formula & space group & case & theory & remark & result \\
\hline
rutile SnO2 & P42/mnm & Zn on Sn's site, charge -1, spin 1/2, about Cs symmetry, nucleus: Sn with 6 O at 1.99 to 2.16 Å, 2.16 Å from the atom with the most spin & HSE06 & - & spin density integrated over the atom's Voronoi cell -0.006 electrons; s-projected spin magnetization within the atom's PAW sphere -0.003 electrons; net p-electron spin within the atom's projector augmented-wave sphere -0.007 electrons; d-projected spin magnetization within the atom's PAW sphere -0.002 electrons; f-electron spin density integrated over the atomic PAW sphere 0.001 electrons \\
V_N–H pair near the Si$_3$N$_4$/GaN heterointerface on the polar faces & - & 3.4 Å from the Ga-face GaN (0001) interface (interface 1) into the amorphous Si$_3$N$_4$ & HSE06 & one site in one model; the defect moves or rebonds away from this site & total spin magnetization in charge state 0 0.00 Bohr magnetons; length of the shortest bond formed by the H atom, with Si, charge state 0 1.464 Å; IAO charge on the hydrogen atom (q = 0) -0.16 e \\
wurtzite GaN & P63mc & Fe on Ga's site next to P on N's site, charge 0, spin 5/2, about C3v symmetry, nucleus: Ga with 4 N at 1.94 to 1.96 Å, 3.22 Å from the atom with the most spin, mean of 6 alike & DD-PBE0 on HSE06 geometries & the isotropic part lacks core polarization & isotropic hf interaction constant a of ⁶⁹Ga 8.20 MHz; ⁶⁹Ga anisotropic hyperfine parameter b (A∥ = a + 2b) 1.02 MHz \\
amorphous Ga2O3 & - & O atom (bonded to 3 Ga; 3.29 Å from the defect) at interstitial H (charge +1; as a hydroxyl; nearest metals Ga at 2.4 Å, Ga at 2.4 Å, Ga at 2.6 Å, Ga at 2.7 Å and Ga at 3.4 Å) & r²SCAN & such values missed their lab check; a learned potential made the glass & NQCC C_Q for ¹⁷O 3.25 MHz; quadrupole asymmetry parameter η 0.15 \\
organosilicate glass (SiCOH) with CH3/Si = 1/3 (Si$_{30}$C$_{10}$O$_{55}$H$_{30}$ model) & - & reaction Si-CH3 + HBr → Si-Br + CH4 of one molecule with one Si-CH3 bond, scission of a representative 1.83 Å bond, with 3 O and 1 C around the attacked silicon and 3 H and 1 Si around the leaving carbon, whose other bonds lie 110°, 110° and 112° from it & transition-state theory on r²SCAN+rVV10 & not checked against measurements; the glass is a bond-switching model; may be several orders of magnitude too high; no tunnelling or back reaction & log10 rate coefficient (s⁻¹, molecule already at the bond, 25 °C) -13.9; log₁₀ of the pseudo-first-order rate constant per bond in s⁻¹, in equilibrium with gas at 1 bar and 25 °C -23.5 \\
bare Ta(110) & - & C atom (in C2H5N; bonded to 3 H and N) of reacted SiMe2(NMe2)2 (split into C4H12NSi (on Ta), C2H5N (on Ta) and H (on Ta)), coverage 0.81 per nm² & r²SCAN ΔSCF on r²SCAN+rVV10 geometries & not checked against measurements; other products may be lower & vacuum-referenced C 1s binding-energy shift (work function of the adsorbate-free surface added) vs. gas-phase SiMe2(NMe2)2 (C bonded to 3 H and N) -0.58 eV; initial-state part of the C 1s shift (relative to C bonded to 3 H and N in gaseous SiMe2(NMe2)2, after adding the adsorbate-free surface's work function) 1.81 eV; final-state (screening) part of the C 1s shift (relative to C bonded to 3 H and N in gaseous SiMe2(NMe2)2, after adding the adsorbate-free surface's work function) -2.39 eV \\
tellurantimony (Sb$_2$Te$_3$) & - & interstitial Fe atom (Fe$_{\mathrm{i}}$) & HSE06 & an unsure finite-size correction; a lower state may be missing; spin-orbit coupling matters here, and is left out; less sure for a partly filled d or f shell; this method missed its lab check & charge-state transition level (1+/2+) referenced to the VBM 0.41 eV; charge-state transition level (1+/2+) under the CBM 0.06 eV \\
one P atom on free-standing pristine monolayer 1H-WSe2 & - & - & RPBE-D3(0) on r²SCAN+rVV10 geometries & barely checked against measurements; a lower state that displaces an atom of the sheet isn't counted & E(host) + E(free atom) − E(host + atom) at the lowest-energy site 0.54 eV \\